According to hybrid DFT (HSE06), a complex of a strontium-on-hafnium substitution and a tungsten-on-hafnium substitution (SrHf–WHf) in baddeleyite-type HfO2 (charge -2, spin 1, about C1 symmetry, nucleus: Hf with 7 O at 1.95 to 2.35 Å, 3.43 Å from the atom with the most spin) has a net spin on the atom (in its Voronoi cell) of 0.016 electrons and a net d spin on the atom (in its PAW sphere) of 0.015 electrons.
According to PBEsol on HSE06 geometries, a complex of a fluorine-on-oxygen substitution and a vacant oxygen site (FO–VO) in hafnon (HfSiO4) (charge -2, spin 1/2, about Cs symmetry, nucleus: Si with 2 O at 1.75 Å and 1 Hf at 2.51 Å, 2.51 Å from the atom with the most spin) has a net spin on the atom (in its Voronoi cell) of 0.233 electrons.
According to r2SCAN on HSE06 geometries, a complex of a phosphorus-on-silicon substitution and a titanium-on-silicon substitution (PSi–TiSi) in 4H-SiC (4H polytype, charge 0, spin 1/2, on the quasi-cubic site of Si and the quasi-cubic site of Si, about C1 symmetry, nucleus: Si with 4 C at 1.84 to 1.89 Å, 3.09 Å from the atom with the most spin) has a net spin on the atom (in its Voronoi cell) of 0.013 electrons.
According to hybrid DFT (HSE06), a complex of a carbon-on-oxygen substitution and a titanium-on-hafnium substitution (CO–TiHf) in ZrHfO4 (Pc) (polar orthorhombic phase, Hf and Zr in alternate (001) planes, charge -1, spin 1/2, on the O site with 2 Hf and 1 Zr at a mean 2.11 Å, about C1 symmetry, nucleus: Zr with 6 O at 2.03 to 2.32 Å and 1 C at 2.27 Å, 2.27 Å from the atom with the most spin) (remark: this charge is never the stable one) has a net spin on the atom (in its Voronoi cell) of 0.012 electrons, a net p spin on the atom (in its PAW sphere) of 0.001 electrons, a net d spin on the atom (in its PAW sphere) of 0.005 electrons and a net f spin on the atom (in its PAW sphere) of 0.001 electrons.